According to DD-r²SCAN, an Y–N defect pair (Y<sub>Hf</sub>–N<sub>O</sub>) in HfO<sub>2</sub> (hafnia) (Pca2<sub>1</sub>) (energetically preferred configuration in each charge state) (remark: not checked against measurements) has a relaxation volume (charge +2, Fermi level at the valence band top) of 11.6 Å³, a relaxation volume (charge +2, Fermi level at the conduction band bottom) of 15.3 Å³, a slope of the formation energy with tensile biaxial strain in the (001) plane (charge +2, Fermi level at the valence band top) of -262 meV/% and a slope of the formation energy with tensile strain under uniaxial stress along [100] (charge +2, Fermi level at the valence band top) of -48 meV/%. According to r2SCAN meta-GGA, the bound C–vacancy pair, with the vacancy on the V site, in VSi<sub>2</sub> (vanadium disilicide) (P6<sub>2</sub>22) (4 Si and 1 V around the carbon atom) (remark: rough, from a coarse k-mesh) has a relaxation volume of 3.3 Å³. According to HSE06 hybrid DFT, Ca on Zr's site next to Ta on Zr's site in monoclinic ZrO2 (P21/c) (in its lowest form at each charge) (remark: not checked against measurements) has a relaxation volume (charge -1, Fermi level at the valence band top) of 3.6 Å³, a relaxation volume (charge -1, Fermi level at the conduction band bottom) of 4.1 Å³, a slope of the formation energy with tensile biaxial strain in the (001) plane (charge -1, Fermi level at the valence band top) of -96 meV/% and a slope of the formation energy with tensile strain under uniaxial stress along [100] (charge -1, Fermi level at the valence band top) of -55 meV/%. According to r2SCAN meta-GGA, Ta incorporated on the In sublattice (Ta<sub>In</sub>) in InP (indium phosphide) (energetically preferred configuration in each charge state) has a relaxation volume (charge +2, Fermi level at the valence band top) of 0.6 Å³, a relaxation volume (charge +2, Fermi level at the conduction band bottom) of 28.0 Å³, a slope of the formation energy with tensile biaxial strain in the (001) plane (charge +2, Fermi level at the valence band top) of -2 meV/% and a slope of the formation energy with tensile strain under uniaxial stress along [110] (charge +2, Fermi level at the valence band top) of -1 meV/%.